HfZr3Ti2N6 in P-3m1, +2% axial strain in the [11-20] direction by DFT-PBEsol → avg. transverse strain εT -0.512 %
WMoSe3Te in P3m1, -4.5% uniaxial strain along [1-100] by PBE+D3(BJ) → avg. transverse strain εT 0.860 %
Ga2AlBAs4 in P3m1, -1.5% axial strain in the [1-100] direction by DFT-PBEsol → avg. transverse strain εT 0.351 %
tetradymite-type Sb2SeTe2, +0.75% axial strain in the [11-20] direction by PBE+D3(BJ) → avg. transverse strain εT -0.255 %
ordered InP0.5Sb0.5 in R3m, +2.4% axial strain in the [1-100] direction by DFT-PBE → avg. transverse strain εT -0.629 %
pre-perovskite lead titanate, -2% axial strain in the [001] direction by DFT-PBE → avg. transverse strain εT 0.990 %
ilmenite-type nickel titanate, +1.2% axial strain in the [1-100] direction by DFT-PBE → avg. transverse strain εT -0.404 %
VNbO4 in I-4m2, -0.75% axial strain in the [001] direction by DFT-PBE → avg. transverse strain εT 0.199 %
wurtzite LiBr in P63mc, -3% uniaxial strain along [1-100] by DFT-PBEsol → avg. transverse strain εT 1.138 %
ordered Hf0.75Ti0.25O2 in I-42m, -1.2% axial strain in the [110] direction by DFT (r2SCAN) → avg. transverse strain εT 0.626 %
Ca3Hf3Al2C2 in P-4m2, -0.5% axial strain in the [110] direction by DFT-PBE → avg. transverse strain εT 0.097 %
Ti3SeS2 in P-6m2, +0.5% axial strain in the [0001] direction by DFT-PBE → avg. transverse strain εT -0.143 %